Relaxed structures from a DFT study of Ga on Si's site near the interface of SiO2 on the polar faces of GaN

They can include metastable forms and reference structures, such as a clean host or a free molecule. Learned potentials proposed many of the starting structures, and made any amorphous part.

A periodic cell (Ga80H6N75O73Si32, charge +2, net moment 1 μB), relaxed in r2SCAN:
266
Lattice="11.4786 0 0 -0.4415 11.4701 0 0.483 -0.349 25.1699" pbc="T T T"
N 2.3 8.836 0.425
N 8.425 7.204 0.539
N 4.581 11.116 0.636
N 9.365 4.18 0.711
N 3.202 5.722 0.734
N 0.096 6.479 0.709
N 5.383 8.006 0.709
N 1.882 0.447 0.828
N 0.997 3.461 0.85
N 6.232 4.882 0.762
N 10.702 9.558 0.819
N 10.301 1.178 0.904
N 7.185 1.924 0.909
N 7.705 10.351 0.865
N 4.096 2.718 0.985
Ga 10.234 7.73 1.248
Ga 4.052 9.344 1.229
Ga 8 5.428 1.279
Ga 1.858 7.058 1.254
Ga 7.173 8.547 1.341
Ga 1.025 10.075 1.301
Ga 6.751 0.115 1.404
Ga 3.702 0.88 1.366
Ga 8.97 2.427 1.434
Ga 2.744 3.988 1.45
Ga 11.11 4.737 1.352
Ga 4.976 6.197 1.385
Ga 0.553 1.691 1.483
Ga 5.868 3.184 1.53
Ga 9.446 10.882 1.492
N 10.24 7.771 3.248
N 4.081 9.314 3.234
N 3.667 0.886 3.344
N 11.139 4.718 3.321
N 8.049 5.489 3.272
N 4.975 6.25 3.329
N 1.886 7.042 3.252
N 7.176 8.531 3.296
N 1.014 10.064 3.273
N 6.744 0.117 3.362
N 0.576 1.671 3.414
N 8.945 2.432 3.394
N 5.859 3.186 3.449
N 2.756 3.972 3.385
N 9.411 10.838 3.421
Ga 0.111 6.516 3.901
Ga 8.499 7.255 3.942
Ga 5.403 8.044 3.932
Ga 2.338 8.809 3.931
Ga 10.738 9.532 3.943
Ga 1.901 0.368 3.965
Ga 10.284 1.162 4.022
Ga 7.187 1.896 4.017
Ga 4.076 2.673 4.01
Ga 0.988 3.466 3.997
Ga 9.371 4.234 3.966
Ga 6.307 4.99 3.99
Ga 3.203 5.766 3.953
Ga 7.631 10.308 3.977
Ga 4.536 11.073 3.967
N 1.89 0.374 5.923
N 0.993 3.456 5.936
N 9.37 4.239 5.922
N 6.3 4.997 5.941
N 3.224 5.757 5.907
N 0.123 6.515 5.883
N 8.502 7.269 5.91
N 5.422 8.042 5.907
N 2.345 8.822 5.899
N 10.746 9.549 5.902
N 7.634 10.315 5.934
N 4.542 11.084 5.931
N 10.285 1.156 5.972
N 7.172 1.91 5.955
N 4.074 2.688 5.965
Ga 8.939 2.447 6.544
Ga 11.144 4.727 6.538
Ga 1.899 7.034 6.505
Ga 10.266 7.786 6.54
Ga 9.412 10.814 6.549
Ga 6.753 0.122 6.574
Ga 3.647 0.885 6.561
Ga 0.591 1.666 6.572
Ga 5.856 3.211 6.566
Ga 2.746 3.988 6.561
Ga 8.05 5.503 6.602
Ga 4.98 6.267 6.581
Ga 7.184 8.541 6.578
Ga 4.108 9.306 6.576
Ga 1.01 10.076 6.58
N 1.931 7.036 8.442
N 6.771 0.126 8.528
N 3.648 0.891 8.513
N 0.612 1.662 8.53
N 8.93 2.446 8.471
N 5.85 3.22 8.515
N 2.719 4.002 8.512
N 11.146 4.707 8.49
N 10.268 7.788 8.497
N 7.202 8.544 8.543
N 4.135 9.305 8.548
N 9.442 10.8 8.498
N 8.035 5.497 8.567
N 4.99 6.263 8.552
N 1.02 10.084 8.558
Ga 10.276 1.161 9.026
Ga 0.161 6.512 9.008
Ga 7.176 1.933 9.137
Ga 4.059 2.713 9.065
Ga 9.377 4.208 9.147
Ga 2.347 8.792 9.139
Ga 4.555 11.119 9.133
Ga 1.914 0.39 9.24
Ga 0.978 3.445 9.202
Ga 3.217 5.763 9.173
Ga 8.519 7.271 9.209
Ga 5.466 8.021 9.222
Ga 10.752 9.534 9.218
Ga 7.683 10.329 9.175
Ga 6.27 4.974 9.26
N 10.245 1.179 10.899
N 0.236 6.519 10.879
N 3.995 2.756 10.952
N 7.144 1.947 11.078
N 9.37 4.2 11.085
N 3.232 5.764 11.118
N 2.39 8.796 11.085
N 7.755 10.356 11.118
N 4.55 11.144 11.108
N 0.909 3.424 11.243
N 8.522 7.257 11.177
N 5.494 8.046 11.236
N 1.943 0.406 11.284
N 6.221 4.954 11.277
N 10.799 9.48 11.254
Ga 4.143 9.344 11.51
Ga 11.111 4.843 11.637
Ga 6.812 0.154 11.714
Ga 3.767 1.035 11.748
Ga 0.438 1.554 11.745
Ga 8.934 2.406 11.682
Ga 5.741 3.109 11.729
Ga 10.352 7.595 11.699
Ga 9.545 10.904 11.692
Ga 2.732 3.989 11.77
Ga 8.027 5.447 11.794
Ga 1.902 7.015 11.762
Ga 7.284 8.607 11.892
Ga 1.103 10.039 11.907
Ga 4.925 6.28 11.992
O 10.648 6.069 13.072
O 11.008 0.347 13.185
O 4.958 1.984 13.159
H 2.794 3.982 13.311
H 1.708 6.948 13.293
O 8.942 1.955 13.434
O 6.236 11.236 13.438
O 8.211 5.308 13.577
O 1.524 9.74 13.623
O 7.457 8.885 13.681
O 4.718 6.482 13.795
Si 9.85 0.913 14.263
Si 9.634 5.568 14.272
Si 7.128 10.306 14.404
O 8.556 11.073 14.708
Si 5.002 2.376 14.767
O 6.066 3.619 14.843
O 10.199 4.209 14.905
Si 2.394 9.518 14.947
O 3.675 10.528 14.873
O 2.969 8.007 15.071
O 3.498 2.819 15.16
Si 3.863 6.655 15.164
O 2.827 5.387 15.308
O 9.668 6.777 15.34
O 10.581 1.656 15.489
O 5.463 1.156 15.703
O 1.004 3.441 15.701
O 6.176 10.205 15.719
Si 10.908 3.185 15.941
Si 2.535 3.9 15.899
Si 4.797 11.03 15.944
O 7.385 5.824 16.032
Si 6.792 4.292 16.146
O 1.534 9.913 16.238
O 4.753 6.743 16.545
Si 8.53 6.92 16.474
O 8.212 8.506 16.646
O 7.92 3.267 16.671
O 10.469 9.938 16.785
O 5.633 4.402 17.271
Si 0.483 9.796 17.432
O 4.258 10.778 17.446
O 10.35 3.376 17.46
O 2.841 3.852 17.455
Si 9.02 9.655 17.474
O 8.081 10.956 17.66
Si 5.237 5.871 17.857
O 9.085 6.473 17.926
Si 8.822 3.195 18.033
O 0.624 8.352 18.16
O 0.786 10.983 18.501
O 6.551 6.394 18.688
O 8.618 1.801 18.805
Si 2.727 4.704 18.821
O 1.357 5.506 18.897
O 4.015 5.706 18.889
Si 4.889 -0.164 18.967
Si 8.009 0.318 18.97
O 9.429 9.211 18.985
O 6.412 0.341 19.103
O 8.315 4.334 19.075
Si 8.079 5.941 19.093
O 3.931 1.116 19.227
Ga 0.882 7.116 19.483
O 2.857 3.574 19.951
O 2.47 7.975 20.008
O 4.086 10.078 19.991
Si 1.14 -0.164 20.092
Si 3.123 2.039 20.293
O 8.119 11.052 20.31
Si 9.398 10.068 20.371
O 1.667 1.318 20.458
O 8.481 6.573 20.513
O 10.666 11.054 20.582
O 11.132 7.015 20.775
Si 2.921 9.322 20.825
O 1.636 10.281 20.915
Si 9.68 7.311 21.332
O 9.353 8.903 21.474
O 4.043 2.174 21.615
O 3.225 8.781 22.334
O 5.345 0.023 22.385
Si 4.84 1.487 22.806
O 9.599 6.737 22.879
O 5.615 8.949 23.448
O 4.889 4.419 23.537
O 11.052 4.56 23.544
O 1.116 7.644 23.515
O 6.065 2.24 23.569
O 9.752 2.202 23.643
O 8.355 4.408 23.649
O 2.294 5.011 23.581
O 1.101 1.13 23.72
O 6.918 6.526 23.685
Si 2.326 8.657 23.723
O 7.77 -0.259 23.823
O 4.24 6.872 23.81
O 1.806 10.201 23.789
O 9.892 10.606 23.838
Ga 5.588 10.688 23.838
O 3.684 1.102 23.94
Ga 0.727 5.893 23.894
O 8.212 8.615 23.865
Si 9.779 3.748 24.048
Ga 6.601 4.029 23.973
Si 8.471 7.031 23.974
Ga 10.835 0.857 24.087
Si 3.742 5.345 24.107
Si 5.691 7.539 24.109
Si 2.333 0.275 24.236
Si 8.42 10.145 24.257
H 1.498 3.076 24.995
H 11.118 9.321 24.97
H 7.644 1.543 25.053
H 4.639 2.394 25.139

A periodic cell (Ga80H6N75O73Si32, charge +3), relaxed in r2SCAN:
266
Lattice="11.4786 0 0 -0.4415 11.4701 0 0.483 -0.349 25.1699" pbc="T T T"
N 2.295 8.852 0.424
N 8.429 7.21 0.538
N 4.581 11.122 0.63
N 9.364 4.188 0.712
N 3.202 5.734 0.729
N 0.096 6.49 0.701
N 5.385 8.013 0.703
N 1.881 0.462 0.836
N 6.233 4.889 0.76
N 10.7 9.566 0.821
N 10.299 1.186 0.907
N 7.184 1.93 0.906
N 0.996 3.472 0.851
N 7.705 10.357 0.861
N 4.096 2.727 0.98
Ga 1.857 7.069 1.248
Ga 10.233 7.74 1.246
Ga 4.053 9.351 1.223
Ga 11.108 4.748 1.346
Ga 8 5.437 1.277
Ga 7.175 8.553 1.336
Ga 1.02 10.091 1.304
Ga 6.751 0.121 1.398
Ga 3.703 0.888 1.361
Ga 8.967 2.435 1.432
Ga 2.744 4 1.444
Ga 4.976 6.207 1.38
Ga 0.55 1.704 1.484
Ga 5.867 3.192 1.527
Ga 9.443 10.889 1.491
N 1.886 7.048 3.248
N 10.24 7.776 3.247
N 4.081 9.318 3.23
N 3.668 0.892 3.342
N 11.139 4.726 3.32
N 8.049 5.494 3.272
N 4.974 6.255 3.327
N 7.177 8.536 3.293
N 1.014 10.071 3.275
N 6.744 0.122 3.358
N 0.575 1.678 3.417
N 8.945 2.437 3.394
N 5.859 3.191 3.447
N 2.756 3.978 3.382
N 9.41 10.844 3.421
Ga 0.111 6.523 3.9
Ga 8.499 7.26 3.941
Ga 5.404 8.049 3.93
Ga 2.338 8.815 3.929
Ga 10.737 9.538 3.943
Ga 1.902 0.375 3.964
Ga 10.283 1.167 4.022
Ga 7.186 1.899 4.014
Ga 4.076 2.678 4.008
Ga 0.989 3.473 3.995
Ga 9.37 4.239 3.963
Ga 6.306 4.995 3.988
Ga 3.203 5.772 3.95
Ga 7.63 10.312 3.975
Ga 4.536 11.078 3.964
N 1.89 0.379 5.923
N 0.993 3.461 5.937
N 9.37 4.243 5.921
N 6.3 5 5.94
N 3.223 5.761 5.907
N 0.123 6.519 5.883
N 8.502 7.273 5.909
N 5.421 8.045 5.906
N 2.344 8.825 5.898
N 10.745 9.553 5.902
N 7.633 10.318 5.932
N 4.541 11.087 5.929
N 10.284 1.16 5.973
N 7.172 1.913 5.953
N 4.074 2.692 5.963
Ga 8.938 2.45 6.543
Ga 11.143 4.732 6.537
Ga 1.898 7.039 6.505
Ga 10.265 7.79 6.54
Ga 9.41 10.818 6.549
Ga 6.752 0.125 6.572
Ga 3.647 0.889 6.561
Ga 0.59 1.67 6.573
Ga 5.856 3.215 6.565
Ga 2.747 3.992 6.561
Ga 8.049 5.507 6.601
Ga 4.979 6.271 6.58
Ga 7.182 8.545 6.578
Ga 4.107 9.31 6.575
Ga 1.009 10.081 6.58
N 1.932 7.036 8.445
N 6.771 0.126 8.527
N 3.647 0.893 8.512
N 0.612 1.664 8.53
N 8.929 2.446 8.47
N 5.849 3.22 8.514
N 2.719 4.002 8.515
N 11.147 4.707 8.491
N 10.268 7.789 8.496
N 7.201 8.545 8.543
N 4.134 9.305 8.548
N 9.441 10.801 8.498
N 8.035 5.497 8.565
N 4.99 6.262 8.552
N 1.02 10.085 8.558
Ga 10.276 1.161 9.027
Ga 0.161 6.513 9.009
Ga 7.176 1.932 9.137
Ga 4.06 2.712 9.067
Ga 9.377 4.207 9.147
Ga 2.346 8.793 9.141
Ga 4.554 11.119 9.133
Ga 1.914 0.391 9.242
Ga 0.979 3.444 9.206
Ga 3.219 5.763 9.176
Ga 8.519 7.271 9.209
Ga 5.466 8.02 9.223
Ga 10.752 9.534 9.219
Ga 7.683 10.329 9.177
Ga 6.271 4.973 9.259
N 10.243 1.179 10.899
N 0.237 6.519 10.879
N 3.992 2.756 10.955
N 7.142 1.944 11.077
N 9.371 4.198 11.084
N 3.233 5.76 11.122
N 2.39 8.792 11.089
N 7.754 10.354 11.12
N 4.548 11.143 11.105
N 0.907 3.424 11.246
N 8.522 7.255 11.175
N 5.492 8.044 11.237
N 1.94 0.407 11.284
N 6.222 4.95 11.274
N 10.798 9.479 11.252
Ga 4.144 9.345 11.516
Ga 11.11 4.844 11.642
Ga 6.808 0.154 11.717
Ga 8.931 2.405 11.685
Ga 5.741 3.107 11.733
Ga 10.35 7.595 11.703
Ga 9.542 10.904 11.696
Ga 3.765 1.033 11.752
Ga 0.434 1.552 11.751
Ga 2.731 3.988 11.776
Ga 8.026 5.447 11.795
Ga 1.902 7.014 11.765
Ga 7.282 8.604 11.893
Ga 1.099 10.041 11.908
Ga 4.929 6.277 11.992
O 10.646 6.073 13.069
O 11.001 0.342 13.184
O 4.963 1.973 13.158
H 2.788 3.966 13.318
H 1.712 6.93 13.296
O 8.929 1.943 13.431
O 6.218 11.205 13.432
O 8.213 5.297 13.575
O 1.528 9.746 13.621
O 7.452 8.871 13.682
O 4.733 6.455 13.799
Si 9.841 0.906 14.265
Si 9.636 5.565 14.273
Si 7.12 10.29 14.408
O 8.543 11.065 14.702
Si 5.009 2.366 14.767
O 6.075 3.607 14.836
O 10.208 4.204 14.896
Si 2.391 9.506 14.948
O 3.663 10.525 14.894
O 2.98 7.994 15.035
O 3.504 2.814 15.157
Si 3.868 6.64 15.16
O 2.828 5.378 15.307
O 9.665 6.774 15.336
O 10.572 1.651 15.487
O 5.466 1.146 15.704
O 1.005 3.425 15.692
O 6.167 10.191 15.72
Si 10.908 3.178 15.938
Si 2.533 3.889 15.894
O 7.378 5.824 16.026
Si 4.793 11.021 15.959
Si 6.798 4.287 16.139
O 1.518 9.85 16.241
Si 8.528 6.919 16.471
O 4.746 6.738 16.55
O 8.208 8.505 16.637
O 7.927 3.267 16.668
O 10.448 9.972 16.776
O 5.631 4.394 17.258
Si 0.452 9.748 17.432
O 10.356 3.372 17.456
O 2.831 3.843 17.454
Si 9.007 9.66 17.468
O 4.265 10.771 17.462
O 8.055 10.952 17.661
Si 5.247 5.859 17.856
O 9.079 6.467 17.919
Si 8.828 3.188 18.032
O 0.528 8.301 18.124
O 0.796 10.934 18.501
O 6.553 6.378 18.696
O 8.623 1.795 18.802
Si 2.724 4.695 18.82
O 1.368 5.524 18.896
O 4.019 5.685 18.884
Si 4.894 -0.178 18.988
Si 8.007 0.316 18.978
O 9.414 9.208 18.976
O 6.412 0.342 19.124
O 8.32 4.325 19.076
Si 8.088 5.931 19.093
O 3.936 1.108 19.236
Ga 0.95 7.173 19.492
O 2.831 3.56 19.949
O 4.095 10.07 20.012
Si 1.15 -0.201 20.087
O 2.518 7.927 20.097
Si 3.118 2.022 20.295
O 8.127 11.05 20.316
Si 9.401 10.059 20.365
O 1.67 1.289 20.457
O 8.505 6.559 20.512
O 10.674 11.036 20.578
O 11.162 7.008 20.772
Si 2.934 9.285 20.84
O 1.647 10.259 20.925
Si 9.706 7.3 21.326
O 9.373 8.891 21.468
O 4.029 2.185 21.621
O 5.342 0.029 22.381
O 3.251 8.854 22.402
Si 4.834 1.492 22.804
O 9.621 6.735 22.881
O 5.651 8.952 23.437
O 4.891 4.424 23.537
O 1.119 7.654 23.51
O 6.056 2.248 23.57
O 8.359 4.418 23.648
O 11.062 4.551 23.552
O 2.295 5.022 23.576
O 1.098 1.171 23.736
O 9.737 2.204 23.651
O 6.932 6.528 23.684
Si 2.306 8.691 23.741
O 7.771 -0.253 23.821
O 4.257 6.875 23.798
O 1.728 10.215 23.814
O 9.897 10.617 23.839
Ga 5.589 10.692 23.828
O 3.682 1.089 23.938
Ga 0.726 5.901 23.877
O 8.23 8.619 23.859
Si 9.778 3.752 24.048
Ga 6.605 4.038 23.966
Si 8.486 7.035 23.968
Ga 10.833 0.868 24.081
Si 3.744 5.356 24.099
Si 5.705 7.541 24.101
Si 2.316 0.29 24.242
Si 8.424 10.151 24.251
H 7.646 1.549 25.049
H 1.492 3.083 24.995
H 11.119 9.334 24.973
H 4.643 2.404 25.134

A periodic cell (Ga80H6N75O73Si32, net moment 1 μB), relaxed in r2SCAN:
266
Lattice="11.4786 0 0 -0.4415 11.4701 0 0.483 -0.349 25.1699" pbc="T T T"
N 8.391 7.272 0.549
N 2.272 8.924 0.476
N 3.138 5.764 0.615
N 4.571 11.152 0.613
N 9.329 4.235 0.687
N 6.2 4.924 0.733
N 5.349 8.057 0.695
N 0.965 3.506 0.818
N 10.662 9.627 0.839
N 7.688 10.389 0.837
N 1.848 0.495 0.867
N 10.275 1.243 0.892
N 7.161 1.972 0.896
N 4.065 2.766 0.955
N 0.06 6.575 0.957
Ga 1.882 7.129 1.227
Ga 4.039 9.405 1.246
Ga 3.685 0.923 1.341
Ga 11.074 4.755 1.312
Ga 7.962 5.478 1.273
Ga 4.926 6.232 1.334
Ga 10.15 7.838 1.287
Ga 6.731 0.158 1.386
Ga 8.937 2.48 1.431
Ga 2.716 4.041 1.403
Ga 7.128 8.603 1.357
Ga 0.979 10.137 1.356
Ga 0.526 1.745 1.498
Ga 5.837 3.226 1.518
Ga 9.409 10.95 1.5
N 1.873 7.08 3.229
N 4.059 9.354 3.233
N 6.724 0.154 3.345
N 3.649 0.922 3.326
N 2.731 4.012 3.341
N 11.113 4.755 3.292
N 8.021 5.53 3.255
N 4.942 6.284 3.284
N 10.205 7.822 3.266
N 7.147 8.572 3.295
N 0.985 10.103 3.302
N 0.551 1.711 3.416
N 8.92 2.473 3.381
N 5.835 3.223 3.43
N 9.382 10.884 3.42
Ga 3.181 5.796 3.941
Ga 0.09 6.554 3.89
Ga 5.371 8.072 3.926
Ga 2.316 8.846 3.936
Ga 1.885 0.413 3.97
Ga 10.257 1.207 4.028
Ga 7.16 1.934 4.008
Ga 4.049 2.711 3.993
Ga 0.969 3.509 3.986
Ga 9.344 4.274 3.957
Ga 6.274 5.028 3.973
Ga 8.463 7.291 3.95
Ga 10.706 9.583 3.966
Ga 7.602 10.351 3.984
Ga 4.515 11.116 3.966
N 1.876 0.399 5.92
N 7.154 1.933 5.942
N 4.056 2.71 5.943
N 0.979 3.48 5.917
N 9.352 4.262 5.906
N 6.281 5.019 5.92
N 3.208 5.777 5.885
N 0.107 6.539 5.864
N 8.482 7.293 5.905
N 5.403 8.062 5.894
N 2.329 8.843 5.893
N 10.726 9.576 5.91
N 7.615 10.339 5.934
N 4.526 11.107 5.926
N 10.267 1.18 5.97
Ga 8.921 2.468 6.538
Ga 11.13 4.748 6.526
Ga 1.887 7.051 6.502
Ga 10.252 7.804 6.539
Ga 6.736 0.145 6.574
Ga 3.633 0.91 6.56
Ga 0.577 1.689 6.567
Ga 5.837 3.231 6.555
Ga 2.732 4.008 6.556
Ga 8.032 5.521 6.591
Ga 4.963 6.285 6.575
Ga 7.165 8.56 6.578
Ga 4.093 9.325 6.575
Ga 0.998 10.097 6.58
Ga 9.394 10.836 6.557
N 1.924 7.044 8.426
N 6.758 0.136 8.527
N 3.638 0.902 8.51
N 0.602 1.667 8.521
N 8.916 2.451 8.462
N 5.838 3.226 8.501
N 2.713 4.01 8.495
N 11.136 4.714 8.467
N 4.983 6.271 8.536
N 10.257 7.797 8.49
N 7.189 8.554 8.541
N 4.121 9.313 8.544
N 9.429 10.809 8.502
N 8.026 5.506 8.552
N 1.01 10.092 8.554
Ga 10.264 1.172 9.02
Ga 0.155 6.519 9
Ga 7.161 1.944 9.136
Ga 4.045 2.728 9.072
Ga 9.368 4.216 9.127
Ga 2.33 8.792 9.144
Ga 4.54 11.127 9.132
Ga 1.904 0.394 9.236
Ga 0.972 3.457 9.186
Ga 6.26 4.981 9.242
Ga 3.209 5.771 9.181
Ga 8.507 7.279 9.202
Ga 5.452 8.024 9.215
Ga 10.745 9.539 9.216
Ga 7.668 10.338 9.175
N 10.241 1.169 10.896
N 0.234 6.509 10.861
N 3.995 2.751 10.957
N 7.138 1.938 11.081
N 9.366 4.188 11.06
N 3.234 5.756 11.101
N 2.377 8.784 11.086
N 7.746 10.353 11.118
N 4.541 11.135 11.109
N 0.91 3.415 11.204
N 6.228 4.941 11.248
N 8.517 7.251 11.178
N 5.487 8.038 11.237
N 1.939 0.391 11.293
N 10.803 9.47 11.258
Ga 4.128 9.328 11.497
Ga 11.116 4.825 11.596
Ga 6.804 0.145 11.717
Ga 3.762 1.034 11.746
Ga 0.443 1.557 11.707
Ga 8.932 2.401 11.672
Ga 5.736 3.103 11.726
Ga 10.358 7.575 11.675
Ga 9.544 10.89 11.683
Ga 2.724 3.991 11.797
Ga 8.03 5.43 11.772
Ga 1.901 6.987 11.79
Ga 7.28 8.601 11.89
Ga 1.112 10.017 11.94
Ga 4.925 6.245 11.966
O 10.659 6.004 13.048
O 10.978 0.292 13.179
O 4.956 1.971 13.182
H 2.731 3.944 13.319
H 1.697 6.917 13.3
O 8.955 1.955 13.431
O 6.206 11.235 13.446
O 8.224 5.239 13.553
O 7.454 8.898 13.681
O 1.591 9.735 13.66
O 4.858 6.285 13.792
Si 9.644 5.523 14.24
Si 9.847 0.896 14.255
Si 7.101 10.309 14.41
O 8.516 11.094 14.748
Si 5.029 2.331 14.795
O 6.142 3.529 14.882
O 3.254 8.002 14.916
O 10.194 4.2 14.964
Si 2.429 9.397 14.988
Si 4.019 6.592 15.145
O 3.554 10.568 15.117
O 3.553 2.82 15.217
O 9.672 6.781 15.256
O 10.638 1.639 15.448
O 2.906 5.409 15.375
O 1.047 3.463 15.684
O 6.146 10.169 15.722
O 5.475 1.122 15.759
Si 10.962 3.158 15.933
Si 2.585 3.915 15.916
O 7.476 5.706 16.037
Si 4.796 11.008 16.06
Si 6.873 4.183 16.181
O 1.489 9.346 16.286
Si 8.581 6.859 16.434
O 4.912 6.693 16.537
O 8.207 8.428 16.637
O 7.983 3.143 16.729
O 10.495 9.851 16.919
O 5.73 4.335 17.317
O 10.434 3.277 17.474
O 2.842 3.85 17.483
Si 0.511 9.553 17.54
Si 9.014 9.552 17.506
O 4.396 10.745 17.601
O 8.109 10.878 17.73
O 9.205 6.383 17.849
Si 5.367 5.828 17.863
Si 8.918 3.084 18.066
O 1.045 10.863 18.38
O 0.451 8.29 18.524
O 6.703 6.321 18.715
O 8.731 1.711 18.885
Si 2.836 4.689 18.855
O 4.128 5.691 18.877
O 9.276 9.011 19.013
Si 5.018 -0.247 19.14
Si 8.122 0.223 19.081
O 8.449 4.26 19.089
O 1.48 5.499 19.051
Si 8.251 5.869 19.053
O 6.54 0.261 19.291
O 4.093 1.058 19.391
Ga 1.203 7.141 19.674
Si 1.3 -0.246 19.953
O 3.009 3.541 19.957
O 4.2 9.98 20.127
O 1.708 1.282 20.317
Si 3.173 2.002 20.331
Si 9.546 9.931 20.319
O 10.79 10.951 20.311
O 8.811 6.481 20.444
O 8.275 10.936 20.405
O 2.656 7.812 20.482
O 1.738 10.271 20.911
Si 3.015 9.276 21.004
O 11.464 6.65 21.227
Si 9.899 7.171 21.411
O 9.798 8.782 21.43
O 3.904 2.169 21.763
O 5.415 0.076 22.325
O 3.261 9.077 22.628
Si 4.827 1.462 22.846
Ga 0.733 5.975 22.92
O 9.588 6.686 22.933
O 2.319 5.14 23.272
O 4.906 4.534 23.448
O 5.782 8.99 23.402
O 5.991 2.268 23.646
O 9.867 2.325 23.552
O 8.338 4.411 23.614
O 1.133 1.244 23.743
O 11.107 4.725 23.684
O 6.941 6.603 23.697
O 1.134 7.609 23.692
O 7.769 -0.187 23.831
O 4.24 6.971 23.776
O 8.355 8.696 23.773
Ga 5.588 10.717 23.791
O 9.892 10.715 23.806
Si 2.245 8.754 23.851
O 1.483 10.206 23.914
O 3.717 0.921 23.982
Si 9.796 3.846 24.031
Ga 6.571 4.042 23.957
Si 3.718 5.436 23.963
Si 8.474 7.119 23.994
Ga 10.856 0.947 24.084
Si 5.694 7.601 24.093
Si 8.431 10.223 24.236
Si 2.274 0.274 24.274
H 7.603 1.584 25.04
H 1.449 3.083 24.965
H 11.106 9.399 24.992
H 4.661 2.438 25.112
